Computed values

Within LDA, CN₂Zn (R3̄m, no. 166) is found to have a shear modulus (Hill average) of 22.71 GPa, a Young's modulus (Hill average) of 64.32 GPa, a highest zone-centre vibration of the computed cell of 2106 cm⁻¹ and a Poisson's ratio (Hill average) of 0.416. CuF₂ (Cmce, no. 64) was studied in r2SCAN+D3(BJ) (remark: doubtful: two programs disagree under rVV10), where its lattice constant b equals 5.567 Å.